First-principles data

crystal & symmetry & case & functional & remark & result \\
\hline
clean Co(0001) surface & - & surface Co atom (bonded to 9 Co, and to Cl and Mo of the adsorbate; 0.2 Å above the adsorbate-free surface's top heavy atom) beside reacted MoOCl4 (split into Cl2MoO (on Co) and 2 × Cl (on Co)), surface coverage 1.19 nm⁻² & RPBE ΔSCF on r2SCAN+rVV10 geometries & its lab check passed, but had no case like this; other products may be lower; about the mean of a spin-split line & cobalt 2p3/2 core-electron binding energy shift (ΔCEBE) from the same level in the substrate -0.14 eV \\
gaseous Cr(thd)3 & - & thd: 2,2,6,6-tetramethyl-3,5-heptanedionato & PBE0-D3(BJ) & - & Cr-L bond length (L bound through O) 1.962 angstrom; IAO partial charge of the central Cr atom 1.51 e; QTAIM atomic charge q(Cr) at the central atom 1.96 e \\
vacancy-compensated Sc-doped Pca2₁ HfO$_{2}$, Sc on 12.5% of cation sites and vacancies on 3.12% of O sites & - & 0 GPa, Hf$_{28}$Sc$_{4}$O$_{62}$ quasirandom supercell, single configuration & r²SCAN & - & average low-frequency dielectric constant at constant strain 21.8; ε$_{aa}$(0) at fixed strain, a being the long axis 19.5; ε$_{22}$(0), electronic plus ionic, at fixed strain 22.0; polar-axis (c) static dielectric constant, strain-clamped 23.9 \\
(101) surface of α-cristobalite SiO$_{2}$ bearing 2.4 trimethylsiloxy and 2.4 OH groups per square nanometer & - & surface C atom (bonded to 3 H, and to F of the adsorbate; 0.9 Å below the adsorbate-free surface's top heavy atom) beside reacted XeF2 (split into Xe (with no bond to the surface), F (on Si) and CH3F (with CH3 from the slab, with no bond to the surface)), surface coverage 0.61 nm⁻² & r2SCAN ΔSCF on r2SCAN+rVV10 geometries & its lab check passed, but had no case like this; one of several forms of this termination; other products may be lower & C 1s core-electron binding energy (CEBE) from the adsorbate-free substrate's vacuum level on a scale anchored to one measured line 292.08 eV \\
gallium monoarsenide & - & chromium-for-gallium substitution, total magnetic moment 2 μB for q = +1 and 3 μB for q = 0 & HSE & may be a broken-symmetry spin state; from an extrapolated curve; such barriers missed their lab check, and real ones can be far lower & classical electron trapping barrier from configuration-coordinate potential energy curves, defect charge +1 before capture 2.02 eV \\
orthorhombic disilicon dinitride oxide & Cmc2$_{1}$, no. 36 & fluorine–vacancy complex (F$_\text{O}$–Va$_\text{N}$), charge +1, spin 1/2, about C1 symmetry, nucleus: Si with 1 O at 1.61 Å and 2 N at 1.70 to 1.73 Å, with the most spin & DD-PBE0 on HSE06 geometries & this charge is never the stable one & Voronoi spin population of the atom 0.251 electrons \\
OH-terminated amorphous HfO$_{2}$ (6.7 OH nm⁻²) & - & O atom (bonded to C, and to Hf of the surface) of intact adsorbed CF3COOH, surface coverage 0.84 nm⁻² & r2SCAN on r2SCAN+rVV10 geometries & one small patch, and a learned potential made the glass; at best metastable, as a reacted form is lower; a bond of the surface opens & Q$_{Bader}$ of O (ground state) -1.29 e; final-state Bader charge of O, including the core-hole charge -0.73 e; adsorbate's uptake of Bader electrons in response to core ionisation (overstates the charge transfer) 0.30 \\
gas-phase reaction SiBr4 + HF → SiFBr3 + HBr & - & - & CCSD(T)//PBE0-D3(BJ) & not checked against measurements; the barrier from the reactants' complex may be much higher & apparent enthalpy barrier of the single step at 298 K, relative to infinitely separated reactants 134.5 kJ mol⁻¹ \\
interstitial Na atom in low-density a-SiO$_{2}$ & - & defect charge 0, energetically preferred site of each cell, arithmetic mean over cells & r²SCAN & this method missed its lab check; the glass is a bond-switching model; charge or spin leaves the guest in some cells & nearest-neighbor distance of Na 2.45 angstrom \\
Sigma 3 (55$\bar{1}$)/(117)[1$\bar{1}$0] asymmetrical tilt GB in TaC with the NaCl structure & - & - & RPBE & not checked against measurements; a lower structure may exist & separation work 3.25 J/m2 \\
amorphous Al$_{2}$O$_{3}$ surface with an OH density of 7.2 nm⁻² & - & reaction O-H* + AlMe2(OiPr) → O-AlMe(OiPr)* + CH4 (AlMe2(OiPr) = isopropoxodimethylaluminium) at a full inhibitor layer of acetic acid (bound by AcOH + OH* → C2H3O2* + H2O; 5.4 per nm²), less one molecule per cell,, lateral cell area: 1.11 nm² & ωB97M-V//r2SCAN+rVV10 & not checked against measurements; one patch of a glass that a learned potential made; the reference layer relaxed to a lower form; the slab has a lower form & transition-state energy referenced to the reactants at infinite separation -0.21 eV; barrier height measured from the adsorbed state 1.52 eV; transition-state energy difference between the inhibited and uninhibited surfaces (inhibited − uninhibited, each at its best site) 1.53 eV; ΔE, separated reactants → adsorbed products -1.04 eV; E(separated products) − E(separated reactants) -1.24 eV \\
gallium mononitride & - & cobalt-for-gallium substitution, total magnetic moment 5 μB for q = +1 and 4 μB for q = 0 & HSE06 + one-dimensional multiphonon theory & such values missed their lab check badly, and real capture can be far faster & σ$_{p}$ (direct multiphonon, 300 K, q = 0) 5.6e-18 cm²; σ$_{p}$ (direct multiphonon, 150 K, q = 0) 6.4e-18 cm²; σ$_{p}$ (direct multiphonon, 450 K, q = 0) 5.7e-18 cm²; C$_{p}$ (300 K, direct multiphonon capture, defect charge q = 0 before capture) 5.6e-11 cm³/s; thermal activation energy of σ$_{p}$ near 300 K, hole capture by the defect in charge state 0 0.00 eV \\
Ga vacancy near the interface of Al2O3 on GaN(0001) & - & 3.4 Å into the GaN from interface 1, the Ga face, (0001), of GaN against Al2O3, at a site bonded to 4 N, Fermi level at the VBM of GaN, against α-Ga & HSE & one site in one model; the defect moves or rebonds away from this site; includes a wider rearrangement of the stack; not converged with the cell's size; a hybrid's energy for a metal is a doubtful reference; not checked against measurements & defect formation energy in charge state +4 1.59 eV; defect formation energy in charge state +3 1.97 eV; defect formation energy in charge state +2 3.33 eV \\
gaseous c-C3F6O & - & name: hexafluoropropylene oxide & ωB97M-V//ωB97X-D3(BJ) & - & C-centred 2p character of the orbital holding the additional electron in the structurally rearranged anion 48 %; O-centred 2p character of the orbital holding the additional electron in the structurally rearranged anion 30 %; F-centred 2p character of the orbital holding the additional electron in the structurally rearranged anion 18 %; part of the additional electron's orbital in the structurally rearranged anion not attributable to the isolated atoms' occupied shells 4 %; r$_{rms}$ of the excess-electron orbital (rearranged anion) 1.6 angstrom \\
transition state 2 of the aqueous Si(NHSiH$_{3}$)$_{2}$F-NHSiH$_{3}$ + H$_{3}$PO$_{4}$ reaction (Si-N cleavage, silicon nitride cluster model) & - & 3 further explicit waters, etchant at 1 mol/L, associative path; at this point: H transfer & ωB97M-V/SMD//B3LYP-D4 & - & Wiberg bond order between the central Si and the leaving N 0.73; intrinsic atomic orbital (IAO) charge on the Si center 1.78 e; IAO partial charge of the leaving nitrogen atom -1.16 e \\
solid Ni(C8H16N3S2)2 (C8H16N3S2 has SMILES CCN(CC)C([S-])=NC(=S)N(C)C) & - & molecular crystal, space group P21/c, 2 formula units per primitive cell & r2SCAN-D4//rev-vdW-DF2 & the same calculation in rev-vdW-DF2 missed its lab check on differences between like compounds & E$_{sub}$ (no ZPE or thermal corrections) 207.0 kJ mol⁻¹; enthalpy of sublimation at 298 K, estimated as the static sublimation energy minus 2RT 202.1 kJ mol⁻¹; D4 dispersion correction to the static sublimation energy 121.5 kJ mol⁻¹ \\
cubic molybdenum & Im$\bar{3}$m, no. 229 & Te replacing Mo at the peak of the γ-surface path for a 1/2[1$\bar{1}$1] displacement on (110) & r²SCAN & not checked against measurements; the reference site may not be converged & ΔE$_{seg}$ (site adjacent to the fault plane, nearest position, negative = segregation favored) -1.034 eV; Δγ per 1% of sites (dilute random solution estimate) -44.7 mJ/m² \\
amorphous In-Ga-Zn oxide (In:Ga:Zn = 1:3:2) & - & O atom (bonded to 1 In, 1 Ga and 1 Zn; 3.08 Å from the defect) at an O vacancy holding one H (charge +1; as H on metal; the missing O was bonded to 1 In and 2 Ga; nearest metals Ga at 1.9 Å, Ga at 1.9 Å, In at 2.7 Å, Zn at 3.4 Å and In at 3.5 Å) & HSE06 on r2SCAN geometries & such values missed their lab check; a learned potential made the glass & C_Q (e²qQ/h) of ¹⁷O 4.69 MHz \\
aluminium nitride & - & arsenic interstitial, charge state -1 & r2SCAN + T-matrix & not checked against measurements; the defect's scattering is probably a little low; a weak resonance can come from the cell's size; rough, as an atom is too loosely held to be harmonic & phonon frequency at the scattering resonance 1.8 THz \\
zinc monoxide & - & manganese-for-zinc substitution, charge +2, spin 3/2, about Cs symmetry, nucleus: Zn with 4 O at 1.93 to 2.04 Å, 3.33 Å from the atom with the most spin, mean of 2 alike & r2SCAN on HSE06 geometries & the isotropic part lacks core polarization & isotropic hyperfine coupling constant of ⁶⁷Zn 3.19 MHz; ⁶⁷Zn anisotropic hyperfine constant b (A∥ = a + 2b) 0.39 MHz \\
amorphous phase of InGaZnO$_{4}$ (270 K/ps quench) & - & O atom (bonded to 1 In, 1 Ga and 2 Zn; 2.36 Å from the defect) at interstitial H (charge +1; as a hydroxyl; nearest metals Ga at 2.4 Å, Zn at 2.5 Å, Zn at 2.6 Å, In at 2.9 Å and Zn at 2.9 Å) & HSE06 on r2SCAN geometries & such values missed their lab check; a learned potential made the glass; includes a lasting rearrangement of the glass & C_Q (e²qQ/h) of ¹⁷O 3.60 MHz \\
adsorbed RuH(PF$_{2}$)$_{2}$(PF$_{3}$)$_{2}$ on Ru(0001) & - & - & rev-vdW-DF2 & a bond is so stretched that an adsorbate may be little more than its pieces; some starts fell apart, so it may be short-lived & shortest Ru_ads–Ru_surf distance 2.75 angstrom; shortest P-Ru distance (adsorbate P, surface Ru) 2.27 angstrom; shortest H-Ru distance (adsorbate H, surface Ru) 1.78 angstrom; longest Ru–P bond in the adsorbed species 2.26 angstrom; longest F–P bond in the adsorbed species 1.62 angstrom; Ru–H bond length in the adsorbate 1.81 angstrom \\
O-vacancy defect with NH added, near the a-Al$_{2}$O$_{3}$/a-InGaZnO$_{4}$ heterointerface & - & 5.1 Å from interface 1 on the amorphous Al$_{2}$O$_{3}$ side & HSE & one site in one model; the passivant doesn't stay bonded at the defect; this method missed its lab check & isotropic hyperfine coupling constant A$_{iso}$ of the 14N nucleus with the most spin density, charge state +1 22.8 MHz \\
zircon-type hafnium(IV) silicate & - & phosphorus-for-silicon substitution, charge 0, spin 1/2, about C2 symmetry, nucleus: O with 1 P at 1.68 Å and 2 Hf at 2.12 to 2.17 Å, 1.68 Å from the atom with the most spin, mean of 2 alike & r2SCAN on HSE06 geometries & this charge is never the stable one & nuclear quadrupole coupling constant of ¹⁷O -4.05 MHz; Voronoi spin population of the atom 0.168 electrons \\